Simulation summary

Si dangling bond with mixed back-bonding (two O, one Si) near SiO2-covered Si(110), 1.4 Å into the amorphous SiO2 from interface 1, total charge 0, reaction: Si-H + HF → Si-F + H2 by HSE06 + transition-state theory with a kT/h prefactor (remark: one path at one site in one model; not checked against measurements) -> log10 k_f (k_f in s⁻¹, ZPE-corrected) at 125 °C -5.0, log10 k_f (k_f in s⁻¹, ZPE-corrected) at 400 °C 2.6
4H-SiC (space group P63mc, hexagonal), substitutional Fe impurity at the Si site, 4H polytype, charge +1, spin 3/2, on the hexagonal site of Si, about C3v symmetry, nucleus: C with 3 Si at 1.89 to 1.91 Å and 1 Fe at 1.95 Å, 1.95 Å from the atom with the most spin, mean of 3 alike by DD-PBE0 on HSE06 geometries (remark: the ground state is unsure) -> isotropic HFCC for ¹³C -6.60 MHz, b(¹³C) (where A∥ = a + 2b) -3.38 MHz, integrated spin magnetization in the atom's Voronoi volume -0.084 electrons
the reaction SiOC(CH3)(CHC(CH3)(O))* → acac* + Si* on Mo(110), acac: acetylacetonate by rev-vdW-DF2 (remark: this method missed its lab check; the saddle has no imaginary mode on a rigid slab; the top lies below the separated reactants or products) -> activation energy from the adsorbed reactant -0.07 eV
InGaZnO4 quenched into the amorphous state at 270 K ps⁻¹, Zn atom (bonded to 4 O; 2.52 Å from the defect) at interstitial H (charge -1; as H on metal; nearest metals Zn at 1.7 Å, Zn at 1.7 Å, Zn at 2.4 Å, Zn at 2.5 Å and Zn at 3.0 Å) by r2SCAN (remark: such values missed their lab check; a learned potential made the glass; usually not the lowest form at this charge) -> ⁶⁷Zn quadrupolar coupling constant C_Q 18.2 MHz, EFG asymmetry parameter η 0.88